Computed values

Crystal  Symmetry  System  Functional  Result
TiNb3V8  P3m1  -  r²SCAN  plasma energy 2.4 eV; root mean square Fermi speed 0.17 ×10⁶ m/s; states of both spins at Fermi level 1.19 per eV per atom; electron phonon coupling lambda 0.66; transport electron phonon coupling 0.68; phonon energy below which half of the transport coupling lies 22 meV
δ-tantalum oxynitride  -  calculated at 600 K  r²SCAN  median speed (heat carriers along the best direction) 2.6 km/s; median lifetime (heat carriers along the best direction) 3.6 ps